Computed values

Q: What does HSE06 hybrid DFT give for a Ni-for-Zn substitution in AuZnGe (F$\bar{4}$3m, cubic) (1 in 8)?
A: The density of states N(E) averaged over approximately E$_{F}$ ± 0.4 eV is 0.296 states/eV per atom.

Task: estimate the optB88-vdW result for Rh$_{2}$PdSb (I4/mmm, tetragonal).
Answer: density of states N(E) averaged over approximately E$_{F}$ ± 0.4 eV 0.958 states/eV per atom

Q: What does DFT (PBEsol) give for a Li-for-Zn substitution in Sc$_{2}$ZnAl$_{3}$ (Pmm2, orthorhombic) (25% Li)?
A: The density of states N(E) averaged over approximately E$_{F}$ ± 0.4 eV is 0.553 states/eV per atom.

Q: What does r2SCAN meta-GGA give for a neutral In vacancy (site 3 of 4) in Ba2In5Al3 (P-4m2) (30-atom cell, from the pure elements)?
A: The formation energy is 1.32 eV.

Q: What does rev-vdW-DF2 give for a S-for-Se substitution (site 1 of 2) in Nb$_{2}$MoSe$_{2}$Te$_{4}$ (P3m1, trigonal) (1 in 8) (remark: doubtful: it includes the strain energy of another functional's geometry)?
A: The substitutional energy is -0.32 eV.

Task: estimate the rev-vdW-DF2 result for WHg$_{2}$TlF$_{6}$ (Immm, orthorhombic).
Answer: density of states N(E) averaged over approximately E$_{F}$ ± 0.2 eV 1.552 states/eV per atom

Q: What does DFT (PBEsol) give for a Pb-for-Si substitution (site 2 of 3) in a sheet of Ge$_{2}$Si$_{3}$C$_{5}$ (1 in 12) (remark: doubtful)?
A: The WF is 4.49 eV.

Task: estimate the r2SCAN meta-GGA result for Ag substituting for Ti in ilmenite-type ZnTiO3 (R-3) (1 in 8).
Answer: total magnetic moment per cell 1 μ_B and largest local spin magnetic moment μ$_{spin}$ 0.373 μ_B

Task: estimate the vdW-DF2 result for Sr$_{5}$Ca (P4/mmm, tetragonal).
Answer: density of states N(E) averaged over approximately E$_{F}$ ± 0.2 eV 1.260 states/eV per atom

Q: What does DFT (PBEsol) give for P substituting for Po in Ba2CdPoO6 (Fm-3m) (1 in 4)?
A: The substitutional energy is -3.01 eV.

Task: estimate the r2SCAN meta-GGA result for Sc$_{4}$Ga$_{5}$Al (P4/m, tetragonal).
Answer: unit cell dimension a 6.667 Å and unit-cell parameter c 4.171 Å

Q: What does r²SCAN-L give for In2Ga4Te3SSe2 (Cm)?
A: The average electron effective mass is 0.30 mₑ.

Task: estimate the DFT (PBEsol) result for a neutral Cd vacancy in a sheet of CdCl2 (36-atom cell).
Answer: WF 7.91 eV

Q: What does DFT (PBEsol) give for the Sr$_{2}$Mg$_{6}$Zn$_{3}$ (10$\bar{1}$0) surface (P$\bar{6}$2m, hexagonal) (22.1 Å film) (remark: doubtful)?
A: The density of states N(E) averaged over approximately E$_{F}$ ± 0.2 eV is 0.622 states/eV per atom.

Q: What does PET-MAD-S 1.6+D3(BJ) (machine-learned potential) give for a neutral Te-on-S antisite (site 2 of 2) in Mo3S3SeTe2 (Cm) (36-atom cell, from the pure elements)?
A: The formation energy is 1.45 eV.

Task: estimate the TM result for the (100) surface of RbSrSb (P4/nmm) (8.4 Å film).
Answer: VBM depth below vacuum 3.27 eV

Q: What does HSE06 hybrid DFT give for a P-for-Te substitution (next to 2 Mg and 2 Zn) in MgZn$_{3}$Se$_{2}$Te$_{2}$ (Cm, monoclinic) (25% P)?
A: The computed widest DOS gap near the Fermi level E$_{F}$ is 1.416 eV and the computed gap between the highest occupied and lowest unoccupied levels is 0.000 eV.

Q: What does r2SCAN meta-GGA give for a neutral P antisite on the Ga site in InGaPSb (I2$_{1}$2$_{1}$2$_{1}$, orthorhombic) (32-atom cell)?
A: The computed gap between the highest occupied and lowest unoccupied levels is 0.000 eV.

Q: What does revTPSS give for a Ni-for-C substitution (2-fold site) in α-Mg$_{2}$C$_{3}$ (1 in 24) (remark: doubtful: it includes the strain energy of another functional's geometry)?
A: The substitutional energy is 3.75 eV.

Task: estimate the SevenNet-0 (machine-learned potential) result for Sc$_{3}$Rh$_{2}$Pt (P4/mmm, tetragonal) (remark: without LO-TO splitting).
Answer: highest phonon wavenumber at q = 0 (without LO–TO splitting) 199 cm^-1

Q: What does r2SCAN meta-GGA give for AgZnPS$_{4}$ (I$\bar{4}$, tetragonal)?
A: The formation enthalpy is -0.49 eV/atom.

Q: What does DFT (PBEsol) give for the NaBa$_{2}$RuO$_{6}$ (110) surface (Fm$\bar{3}$m, cubic) (5.8 Å film)?
A: The surface formation energy is 0.59 J m⁻².

Q: What does DFT (PBEsol) give for a neutral vacant Mo site (next to 3 C and 3 N) in TiMo$_{3}$C$_{2}$N$_{2}$ (P$\bar{6}$m2, hexagonal) (32-atom cell, from the pure elements)?
A: The formation energy is 3.23 eV.

Task: estimate the DFT (PBEsol) result for a (100) film of SrMgPd (about 8 Å thick).
Answer: unit cell dimension a 4.461 Å, unit-cell parameter b 8.630 Å, ⟨d$_{NN}$⟩ 2.794 Å and thickness excluding van der Waals radii 6.426 Å